First-principles data

tetragonal calcium tetraboride in P4/mbm, No. 127, (001)-oriented surface, outermost layer 2 Ca, subsurface B and, on the other side, outermost layer B, subsurface 6 B / r²SCAN / mean surface excess energy per unit area: 2.21 J m-2 / azimuthally averaged mean surface stress (tensile > 0): -0.8 N/m
triclinic Ca(H2PO4)2·H2O in P-1, No. 2, (001)-oriented surface, outermost layer H, subsurface H and O, from the bulk band edges / r²SCAN+rVV10 / conduction band minimum below the vacuum level: 1.42 eV
tetragonal BaMgAsF in P4/nmm, No. 129, magnesium-site aluminum, growth conditions most conducive to defect formation / r²SCAN with HSE06 band edges / formation energy in the +1 charge state with the Fermi level at the valence band maximum: -1.42 eV / formation energy in the 0 charge state with the Fermi level at the valence band maximum: 0.74 eV
trigonal Zr10Al6O in P-31m, No. 162, (10-11)-oriented surface, outermost layer a half-occupied layer of Zr2O, subsurface Al / r²SCAN / direction-averaged surface stress (tensile positive): 1.1 N/m
tetragonal Ca2Pt4P3 in I-4m2, No. 119, (001)-oriented surface, outermost layer a half-occupied layer of Ca, subsurface Pt and, on the other side, outermost layer a half-occupied layer of Ca, subsurface P / r²SCAN / mean surface excess energy per unit area: 1.22 J m-2 / azimuthally averaged mean surface stress (tensile > 0): 1.1 N/m
Sr3WO6 in P21/c, (010) surface, ending in O over O and SrO / r²SCAN / surface relaxation Δz of the outer O atoms (relative to the slab center, outward positive): -0.46 Å
rhombohedral magnesium sulphide in R3m, No. 160, sulfur-site fluorine, Wyckoff site 3a, x = 0, y = 0, z = 0.53 / r²SCAN with HSE06 band edges / ZPL (h⁺ capture at q = 0): 3.70 eV / relaxation energy for hole capture in charge state 0: 1.16 eV / average phonon energy for hole capture in charge state 0: 32 meV / Huang–Rhys factor (lower bound) for hole capture in the 0 charge state: 36.9 / classical NMP hole-capture barrier (initial charge state 0): 1.39 eV / emission peak energy for radiative hole capture in charge state 0: 2.54 eV
3R-copper indium oxide, copper-site magnesium, growth conditions most conducive to defect formation / r²SCAN with HSE06 band edges / formation energy for EF in the middle of the band gap: 1.85 eV
NdRh3Si2 in Imma, (110) surface, ending in Si over Rh / r²SCAN / vacuum work function: 4.79 eV
monoclinic InSb2S4Cl in C2/m, No. 12, (10-1)-oriented surface, outermost layer SCl, subsurface Sb, from the bulk band edges / r²SCAN+rVV10 / ionization potential (IP): 6.02 eV
triclinic silver pyrosulfate in P-1, No. 2, (100)-oriented surface, outermost layer O, subsurface O, O and 2 Ag / r²SCAN / surface relaxation Δz of the outer O atoms (relative to the slab center, outward positive): 0.07 Å
orthorhombic BaCuSn2 in Cmcm, No. 63, (010)-oriented surface, outermost layer a half-occupied layer of Ba, subsurface Cu / r²SCAN / vacuum work function: 1.44 eV
orthorhombic NbW5 in Cmmm, No. 65, (110)-oriented surface, outermost layer Nb, subsurface W and, on the other side, outermost layer W, subsurface W, W, W and W / r²SCAN / mean surface excess energy per unit area: 3.64 J m-2 / azimuthally averaged mean surface stress (tensile > 0): 3.4 N/m
baddeleyite-type hafnia, complex of a hydrogen interstitial defect and hafnium-site tantalum / r²SCAN / metastable trap level Et − Ev (+2/+1): 3.64 eV / metastable trap level Et − Ev (+1/0): 2.08 eV
Ba6IrN in C2/m / r²SCAN+rVV10 / layer thickness d (between outermost atomic centres): 3.88 Å / centre-to-centre layer separation in the crystal: 6.82 Å / closest interlayer contact distance: 4.71 Å
monoclinic zirconium dioxide in P2_1/c, No. 14, zirconium-site germanium / DD-RSH-CAM / trap level Et − Ev (+2/0): 1.71 eV / trap depth Ec − Et (+2/0): 4.57 eV / trap level Et − Ev (0/−2): 4.40 eV / trap depth Ec − Et (0/−2): 1.87 eV